Computed values

* bare Mo(110), surface Mo atom (bonded to 10 Mo, and to Si of the adsorbate; level with the adsorbate-free surface's top heavy atom) beside reacted SiF4 (split into F3Si (on Mo) and F (on Mo)), coverage 0.89 per nm²: PBEsol ΔSCF on r2SCAN+rVV10 geometries (remark: its lab check passed, but had no case like this; other products may be lower) core-level Mo 3d5/2 binding energy (from the Fermi level, calibrated to one measured line) 227.49 eV, core-level Mo 3d5/2 binding-energy shift (relative to the substrate's own line) -0.41 eV